First-principles data

compound; space group; functional; result
LuScCu₂O₂Se₂; P4mm; SevenNet-l3i5 (machine-learned potential); atomic volume 16 Å3/atom
ZrNi3Ge2; P63/mmc; GGA-PBEsol; electronic density of states near the Fermi level (within about 0.4 eV) 0.638 states/eV per atom